First-principles data

According to optB88-vdW, intermetallic CrRu<sub>2</sub>MgZn (Pmmn) has a N(E) within ~0.4 eV of E<sub>F</sub> of 0.797 states/eV per atom.

According to DFT (PBEsol), Li<sub>2</sub>HfS<sub>2</sub>Se (C2/m) has an atomic volume of 20.5 Å3/atom.